Computed values

CdZnSi2As4 (I-4), (110) surface, ending in CdSiAs2 over As, from the bulk band edges by DFT-HSE06 → CBM depth below vacuum 3.66 eV
Ag6BiF12 (P-1), (001) face, F termination above Ag and F, from the bulk band edges by DFT-HSE06 → CBM depth below vacuum 5.80 eV